Simulation summary

the reaction ZrHCpCl2* + H* → ZrCpCl2* + H2* on Al-terminated D023-ZrAl3(110) was studied in harmonic transition-state theory on RPBE//rev-vdW-DF2 (remark: a lower minimum lies just before the saddle), where its log10 of the forward rate constant in s⁻¹ at 200 °C, per site at unit coverages equals -1.2, its log10 of the forward rate constant in s⁻¹ at 300 °C, per site at unit coverages equals 1.4 and its log10 of the forward rate constant in s⁻¹ at 400 °C, per site at unit coverages equals 3.3.
Within r²SCAN+rVV10, the reaction Si-H + HCl → Si-Cl + H2 of one molecule with one Si-H bond in hydrogenated amorphous silicon (a-Si:H) containing 10% hydrogen (H12Si108 supercell) (one bond (d = 1.5 Å) picked for its low-lying product, attacked Si with 1 H and 3 Si neighbours, leaving H with 1 Si neighbours) (remark: this method missed its lab check on reaction energies; a learned potential made the glass; some cells of the glass have a lower form) is found to have a reaction energy ΔE (from the isolated molecule and bare glass, byproduct released as gas, negative if favorable) of -0.92 eV.
Si–O bond cleavage in Si(OH)3-OSiH3 (a cluster model of SiO2) by H3PO4 in aqueous solution (with 2 extra explicit water molecules and 1 M etchant, via an associative route) was studied in PBE0-D3(BJ)/SMD//B3LYP-D4 (remark: this method missed its lab check; a structure keeps a stray imaginary mode), where its Gibbs free energy of the first transition state (Si-O bond formation) relative to the separated reactants at 25 °C equals 42.6 kJ mol⁻¹ and its ΔG of the second intermediate vs. separated reactants (adduct, 25 °C) equals 57.3 kJ mol⁻¹.
A substitutional Ti impurity at the Mg site in magnesium oxide MgO (No. 225) (charge +1, spin 1/2, about D4h symmetry, nucleus: Ti with 6 O at 2.01 to 2.09 Å, part of the defect and with the most spin) was studied in HSE06 (remark: not checked against measurements), where its ⁴⁷Ti quadrupolar coupling constant equals 35.6 MHz and its nuclear quadrupole coupling asymmetry η equals 0.00.
The etch step (*N)2(*NH)Si(OH) + HF(g) + NH3(g) → (*N)2SiF(OH)···*NH2 + NH3(g) (HF adding across the Si-N back bond (to *NH), with NH3 as the proton's relay) on β-Si3N4(0001) (OH: 6.0 nm⁻², NH: 6.0 nm⁻²) (1.50 nm² slab model) was studied in HSE06-D3(BJ)//r²SCAN+rVV10 (remark: r2SCAN+rVV10 missed its lab check on barriers; a higher saddle may lie on the way; a lower path may exist; the saddle covers only a later part of the step; the surface is metastable, as it has a lower form), where its E(TS) − E(separated reactants) equals 0.20 eV.
Within r2SCAN, an O atom (neighbours Ga at 1.90 Å (which has 5 O), Ga at 1.90 Å (5 O), Ga at 1.95 Å (6 O)) in amorphous Ga2O3 (defect-free, quenched sample 8) (remark: not checked against measurements; a learned potential made the glass) is found to have an initial-state O 1s binding energy relative to the average for oxygen in the defect-free film of -0.47 eV.
Within HISS, H interstitial adjacent to the In-terminated InP(001)/Al2O3 interface (9.1 Å into the InP from interface 1, the upper cation-terminated (001) face of InP against Al2O3, bonded to 1 P at charge +1, bonded to 1 In at charge -1) (remark: one site in one model; its depth differs with its charge; the same calculation in HSE06 missed its lab check) is found to have a (+1/-1) charge transition level above the VBM of InP of 1.50 eV.
Within r²SCAN on HSE06 geometries, the complex formed by a substitutional Si impurity at the Ga site and a vacancy on the Ga sublattice in zinc-blende GaAs (No. 216) (charge 0, spin 1, about C1 symmetry, nucleus: As with 4 Ga at 2.45 to 2.48 Å, 4.02 Å from the atom with the most spin) (remark: the ground state is unsure; the isotropic part lacks core polarization; in a test radical the isotropic part was over 25% off the all-electron value) is found to have a Fermi contact hyperfine constant of ⁷⁵As of 16.2 MHz and an axial hyperfine interaction parameter b for ⁷⁵As (where A∥ = a + 2b) of 8.95 MHz.
Within r2SCAN, an O atom (bonded to 2 In and 1 Zn; 3.48 Å from the defect) at an O vacancy (charge 0; the missing O was bonded to 1 In and 3 Zn; nearest metals In at 1.5 Å, Zn at 1.9 Å, Zn at 2.2 Å, Zn at 2.9 Å and Zn at 3.3 Å) in amorphous In-Zn oxide (In:Zn = 1:1) (remark: not checked against measurements; a learned potential made the glass; with the core hole its sign may differ) is found to have an initial-state O 1s binding energy relative to the average for oxygen in the defect-free film of -0.49 eV and a defect-induced initial-state shift in the O 1s binding energy of the same atom of 0.15 eV.
An In-vacancy complex in diamond-cubic Ge (No. 227) (at the measured lattice, charge -1, atom: Ge with 3 Ge at 2.46 to 2.49 Å and 1 In at 2.83 Å, 2.2 Å from the defect) was studied in r²SCAN ΔSCF (remark: such values missed their lab check; the ground state's spin is unsure; one k-point can split like atoms by about 0.3 eV), where its Ge 2p initial-state CLS vs. defect-free bulk equals -0.70 eV.
The band of the antisymmetric C-H stretch of CH3 bonded to C (6 modes per cell) at the reacting site after the step O-H* + Si(OEt)4 → O-Si(OEt)3* + EtOH on a-InGaZnO4 (6.9 OH/nm²) (A_cell = 1.2 nm²) was studied in PBEsol (remark: not checked against measurements; one small patch, and a learned potential made the glass; the product may have lower forms; rough, from few k-points), where its integrated IR absorption intensity per cell, summed over both in-plane polarisations equals 71 km/mol.
Within HSE06 on r²SCAN geometries, interstitial W (W_{i}) diffusion in zirconium carbide ZrC (No. 225) (remark: not checked against measurements; a hybrid on so coarse a k-mesh is unreliable in a metal) is found to have a migration energy for three-dimensional diffusion of 1.75 eV.
Within CCSD(T)//ωB97X-D3(BJ), the gas-phase dissociative ionization of the CuCl–tetrahydrofuran complex to CuCl⁺, free neutral THF and 2 electrons (thf: tetrahydrofuran) (remark: not checked against measurements) is found to have a thermodynamic threshold energy at 0 K of 11.82 eV.
Within r2SCAN, the complex formed by a substitutional In impurity at the Sn site and a substitutional N impurity at the O site in rutile SnO2 (charge +4, C1 symmetry, local vibrational mode: the 2nd highest of 4, mainly a stretch of O-N) (remark: its lab check passed, but had no case like this) is found to have a harmonic wavenumber of 1155 cm^-1, a harmonic wavenumber after ¹⁴N → ¹⁵N isotopic substitution at the defect N atom of 1130 cm^-1 and a harmonic LVM frequency with one ¹⁶O located 1.28 Å from the defect N replaced by ¹⁸O of 1136 cm^-1.
The complex formed by a substitutional B impurity at the Ga site and an interstitial Be atom in wurtzite GaN (No. 186) (Q = +1, S = 1/2, point group ~Cs) was studied in PBEsol on HSE06 geometries (remark: this charge is never the stable one), where its total spin population on the B atoms equals 0.42 electrons, its total spin population on the Be atoms equals 0.02 electrons, its total spin population on the Ga atoms equals 0.21 electrons and its total spin population on the N atoms equals 0.34 electrons.
Within G0W0@ωB97X-D3(BJ)//ωB97X-D3(BJ), gaseous SeCl(NiPr2) (name: chloro(diisopropylamido)selenium) is found to have a binding energy of occupied level 13 counted down from the HOMO, degenerate levels counted once of 16.8 eV and a binding energy of occupied level 14 counted down from the HOMO, degenerate levels counted once of 18.1 eV.
Within r²SCAN+rVV10, the reaction Si2H6(g) → SiH3* + SiH3* (dissociative adsorption; SiH3 goes to the Al adatom and SiH3 to the Al rest atom) at an adatom and the nearest rest atom (bare Al and bare Al) on clean (0001) face of AlN in the (2×2) aluminum-adatom phase (lateral cell size 1.00 nm²) (remark: the saddle may be that of another motion) is found to have a ΔZPE (adsorbed reactants → transition state) of -0.01 eV and a ΔZPE (separated reactants → transition state) of 0.01 eV.
Within HSE06, a vacancy on a Si site near the interface of pseudomorphic Ge on (001) Si (site with 4 bonded Si neighbours, 2.1 Å into Si from interface 1) (remark: one site in one model) is found to have a net spin moment of the cell at charge 0 of 0.00 μ_B and a shortest Si···Si separation across the vacancy, charge state 0 of 2.89 angstrom.
An O atom (bonded to 2 In and 2 Zn at 1.96 to 2.18 Å) in amorphous ternary oxide containing indium and zinc in a mole ratio of 1 to 3 (melt-quench model no. 6, without defects) was studied in r2SCAN (remark: such values missed their lab check; a learned potential made the glass), where its C_Q (e²qQ/h) of ¹⁷O equals 1.12 MHz and its asymmetry parameter of the nuclear quadrupole interaction equals 0.47.
Within HISS, a vacancy on the La sublattice in rhombohedral perovskite LaAlO3 (total magnetic moment 5 μB for q = +2 and 4 μB for q = +1) (remark: such values missed their lab check) is found to have an effective vibrational quantum ħΩ at charge +2 along the generalized coordinate Q between charge states +2 and +1 of 27 meV, an E(q = +1, R_eq of q = +2) − E(q = +1, R_eq of q = +1) of 1.37 eV, a Huang–Rhys factor S for relaxation in charge state +1 from the geometry of charge state +2 of 39 and an effective vibrational quantum ħΩ at charge +1 along the generalized coordinate Q between charge states +2 and +1 of 30 meV.
the reaction Al(CH3)2Cl* → Al(CH3)Cl* + CH3* on Al-terminated θ-CuAl2(001) precovered with 3.8 (Cp) per nm² (1.83 nm² cell) was studied in optB88-vdW//rev-vdW-DF2 (remark: the same calculation in rev-vdW-DF2 missed its lab check on clean surfaces' barriers; the barrier may be far too high, as the path may not begin at the reactant's lowest pose; the layer rearranges into a higher form than its reference, and a lower one may exist; the search may have missed a lower arrangement of the layer), where its E_TS relative to the gas-phase reactant equals 0.56 eV.
A Zn atom (bonded to 4 O and 1 H; to 5 O without the defect; 2.19 Å from the defect) at interstitial H (charge -1; as H on metal; nearest metals Zn at 1.6 Å, In at 1.9 Å, Zn at 2.2 Å, Zn at 3.1 Å and In at 3.2 Å) in amorphous In-Zn oxide (In:Zn = 1:5) was studied in r2SCAN (remark: such values missed their lab check; a learned potential made the glass; usually not the lowest form at this charge; includes a lasting rearrangement of the glass), where its C_Q(⁶⁷Zn) equals -20.0 MHz and its asymmetry parameter of the nuclear quadrupole interaction equals 0.60.
the reaction Al(C2H5)3* → Al(C2H5)2* + C2H5* on Al-terminated γ-TiAl(110) precovered with 8.8 CH3 per nm² (lateral cell area: 1.37 nm²) was studied in rev-vdW-DF2 (remark: this method missed its lab check on clean surfaces' barriers; the layer has a lower arrangement that the search missed; the surface itself rearranges; the search may have missed a lower arrangement of the layer; may include a further rebuilding of the surface; the layer is metastable; it binds differently on the clean surface), where its transition-state energy relative to that on the clean surface, both referenced to the gas phase equals 1.70 eV.
Within r²SCAN+rVV10, polar orthorhombic HfO2 (space group Pca2_1) with 3.12% of the cations replaced by Al and 3.12% by P (stress-free, one Hf30AlPO64 SQS, monodomain, 1 = long axis, 3 = polarization direction with fluorite as the nonpolar reference) (remark: not checked against measurements; a more distorted form of the stress-free polar phase is lower) is found to have a piezoelectric constant e33 of -1.44 C m⁻², a piezoelectric constant e31 of -2.15 C m⁻², a piezoelectric constant e32 of -1.66 C m⁻², a piezoelectric constant e15 of -0.30 C m⁻² and a piezoelectric constant e24 of 0.73 C m⁻².